First-principles data

hexagonal YTa<sub>6</sub>Sn<sub>6</sub> (P6/mmm, No. 191) by r²SCAN => Y 4d projected DOS at the Fermi level (states/eV per Y atom) 0.10, Ta 5d projected DOS at the Fermi level (states/eV per Ta atom) 0.26, Sn 5s projected DOS at the Fermi level (states/eV per Sn atom) 0.007, Sn 5p projected DOS at the Fermi level (states/eV per Sn atom) 0.054
monoclinic HfTi<sub>2</sub>Ni<sub>4</sub>As<sub>4</sub> (Pm, No. 6) by r²SCAN => (ρλ)_max (worst transport axis) 102 ×10⁻¹⁶ Ω m²
cubic MgIn<sub>5</sub>S<sub>8</sub> (F-43m, No. 216) by r²SCAN => density of states at the Fermi energy 0.20 per eV per atom
hexagonal CaAlSi (P6<sub>3</sub>/mmc, No. 194) by r²SCAN => (ρλ)_max (worst transport axis) 37.7 ×10⁻¹⁶ Ω m²
orthorhombic MnRu<sub>5</sub>Al<sub>6</sub> (Immm, No. 71) by r²SCAN => density of states at the Fermi energy 0.28 per eV per atom
trigonal HgMnTiI<sub>6</sub> (P312, No. 149) by r²SCAN+U+rVV10 => density of states at the Fermi level with spin-orbit coupling 0.03 per eV per atom
GdCoGa5 (P4/mmm) by r²SCAN => electron occupation of the 5d subshell per gadolinium atom 2.7, barycentre of the filled part of the Gd 5d band referenced to the Fermi energy -2.97 eV, electron occupation of the 4f subshell per gadolinium atom 7.0, barycentre of the filled part of the Gd 4f band referenced to the Fermi energy -4.95 eV, electron occupation of the 3d subshell per cobalt atom 8.0, barycentre of the filled part of the Co 3d band referenced to the Fermi energy -1.79 eV
tetragonal BaCa<sub>2</sub>Ga<sub>2</sub> (I4/mmm, No. 139) by r²SCAN => principal EFG component V<sub>zz</sub> at the Ba site 12.6 ×10²¹ V/m², EFG asymmetry (Ba) 0.00, magnitude of the Ba quadrupole coupling constant 71.8 MHz, highest Ba NQR frequency 35.9 MHz, principal EFG component V<sub>zz</sub> at the Ca site -0.21 ×10²¹ V/m², EFG asymmetry (Ca) 0.00
Y3Pt2Ga9 (Immm) by r²SCAN => density of states at the Fermi energy 0.28 per eV per atom
monoclinic Ca<sub>4</sub>Ti<sub>4</sub>O<sub>11</sub> (Pm, No. 6) by r²SCAN+U => net spin moment 0.00 Bohr magnetons per atom
tetragonal NbAs (I4<sub>1</sub>md, No. 109) by r²SCAN => magnitude of the As quadrupole coupling constant 20.1 MHz, highest As NQR frequency 10.2 MHz
ScZr3Co2 (Pmc21) by r²SCAN => highest spin moment in any atom-centred sphere 1.10 Bohr magnetons, average spin splitting within 1 eV below the valence band maximum 0.033 eV, splitting between spin-up and spin-down bands averaged over the bottom 1 eV of empty states 0.026 eV, energy by which the best altermagnetic configuration is favored over the best non-altermagnetic one 1.4 meV per magnetic atom
tetragonal La<sub>4</sub>YS<sub>4</sub> (I4/m, No. 87) by r²SCAN+rVV10 => free-carrier plasma energy without interband screening 3.68 eV, smallest principal value of unscreened ħω_p 3.31 eV, position of the lowest plasmon resonance 12.11 eV, localized surface plasmon resonance quality factor −ε<sub>1</sub>/ε<sub>2</sub> at 633 nm 0.83, total solar absorptance of an opaque surface 44 %, VLT (10 nm film) 62 %
monoclinic C<sub>4</sub>H<sub>9</sub>NO (P2<sub>1</sub>/c, No. 14) by r²SCAN+rVV10 => bulk modulus divided by modulus of rigidity 1.85, longitudinal sound velocity v<sub>L</sub> 4.21 km/s, shear-wave speed c<sub>s</sub> 2.36 km/s, Debye-averaged speed of sound 2.63 km/s, Θ<sub>D</sub> 392 K, κ<sub>min</sub> 1.3 W/mK
Ba2RhZn3 (Fmmm) by r²SCAN => real part of the dielectric function at 633 nm -5.4, imaginary permittivity ε″ at 633 nm 15
orthorhombic Ba<sub>3</sub>PtSe<sub>2</sub> (Immm, No. 71) by r²SCAN+rVV10 => bulk modulus divided by modulus of rigidity 1.82, longitudinal sound velocity v<sub>L</sub> 3.41 km/s, shear-wave speed c<sub>s</sub> 1.92 km/s, Debye-averaged speed of sound 2.14 km/s, Θ<sub>D</sub> 195 K, κ<sub>min</sub> 0.38 W/mK
cubic ZnBe<sub>3</sub>Te<sub>4</sub> (P-43m, No. 215) by r²SCAN shifted to the HSE06 gap => refractive index n (λ → ∞) 2.62, high-frequency dielectric constant 6.87, real part of the complex refractive index at 589 nm 2.79, lowest photon energy with direct absorption coefficient α<sub>dir</sub> ≥ 1 μm⁻¹ 3.31 eV, computed blueshift of the absorption onset from the bandgap 0.60 eV, lowest photon energy with direct absorption coefficient α<sub>dir</sub> ≥ 10 μm⁻¹ 4.18 eV
trigonal InSiSe<sub>3</sub> (P-31m, No. 162) by HSE06 => computed direct band gap 2.11 eV, computed band gap with SOC 1.62 eV
afwillite (Ca<sub>3</sub>Si<sub>2</sub>O<sub>6</sub>(OH)<sub>2</sub>·2H<sub>2</sub>O) by r²SCAN => b-axis hole mass m<sub>h</sub>,b 2.1 mₑ, m<sub>h</sub>* (14° from c*) 6.2 mₑ, effective mass of holes at 14° to the a-axis 42 mₑ
tetragonal Mg<sub>4</sub>AgAu<sub>5</sub> (P4/mmm, No. 123) by r²SCAN => ε<sub>2</sub>^inter(0.5 eV) 72, ε<sub>2</sub>^inter(0.75 eV) 33, ε<sub>2</sub>^inter(1 eV) 27, ε<sub>2</sub>^inter(1.25 eV) 30, ε<sub>2</sub>^inter(1.5 eV) 27, ε<sub>2</sub>^inter(2 eV) 10
MgAuF6 (R-3) by r²SCAN => hole effective density of states (Nv) at room temperature 4.5e+20 cm⁻³, spacing between the uppermost valence band and the next one of like spin 1.26 eV, E<sub>VBM</sub> − E<sub>VBM</sub>(opposite spin) 1.04 eV
tetragonal TaIr<sub>5</sub>Al<sub>4</sub> (P4/mmm, No. 123) by r²SCAN => density of states at the Fermi energy 0.17 per eV per atom
monoclinic GaUBr<sub>6</sub> (C2/m, No. 12) by r²SCAN+rVV10 shifted to the HSE06 gap => computed blueshift of the absorption onset from the bandgap 0.03 eV, lowest photon energy with direct absorption coefficient α<sub>dir</sub> ≥ 10 μm⁻¹ 1.70 eV, α<sub>dir</sub>(589 nm) 22 per μm, ideal solar cell efficiency η (thickness L = 0.5 μm, direct absorption) 30.6 %
C6H16MgO8 (P21/c) by r²SCAN+rVV10 => elastic modulus c<sub>46</sub> 0.3 GPa